O-assisted conversion of the EtCp ligand on Rh(211) (EtCp* + O* → cyclo[C(CHCH3)CHCHCHCH]* + OH*) by harmonic transition-state theory on optB88-vdW//rev-vdW-DF2 (remark: the same calculation in rev-vdW-DF2 missed its lab check on barriers) => log10 of the forward rate coefficient in s⁻¹ per surface site at 200 °C, for unit coverages of the reactants 1.8, log10 of the forward rate coefficient in s⁻¹ per surface site at 300 °C, for unit coverages of the reactants 3.6, log10 of the forward rate coefficient in s⁻¹ per surface site at 400 °C, for unit coverages of the reactants 5.0, log10 of the reverse rate constant in s⁻¹ at 300 °C, per site at unit coverages -0.4
SiF2(ads) → SiF(ads) + F(ads) on the Mo(321) surface by harmonic transition-state theory on optB88-vdW//rev-vdW-DF2 (remark: the same calculation in rev-vdW-DF2 missed its lab check on barriers) => log10(k_f/s⁻¹) at 200 °C 11.0, log10(k_f/s⁻¹) at 300 °C 11.3, log10(k_f/s⁻¹) at 400 °C 11.6, log10 of the reverse rate constant in s⁻¹ at 300 °C, per site at unit coverages 3.7, log10 of the reaction probability per incident gas molecule at 300 °C 0.0
ring-opening step cyclo[C(CC)CHCH(O)CHCH]* -> CHCHCH(O)CHCCC* on the Ru(10-11) surface by harmonic transition-state theory on rev-vdW-DF2 (remark: this method missed its lab check on barriers) => log10(k_f/s⁻¹) at 200 °C 2.6, log10(k_f/s⁻¹) at 300 °C 4.6, log10(k_f/s⁻¹) at 400 °C 5.9, 300 °C reverse rate constant, log10(k/s⁻¹) 6.9
CH3C(O)CHCHCHCH(ads) → CH3C(O)CHCCHCH(ads) + H(ads) on the Ir(111) surface by harmonic transition-state theory on optB88-vdW//rev-vdW-DF2 (remark: the same calculation in rev-vdW-DF2 missed its lab check on barriers) => log10(k_f/s⁻¹) at 200 °C 8.8, log10(k_f/s⁻¹) at 300 °C 9.7, log10(k_f/s⁻¹) at 400 °C 10.3, log10 of the reverse rate constant in s⁻¹ at 300 °C, per site at unit coverages 6.4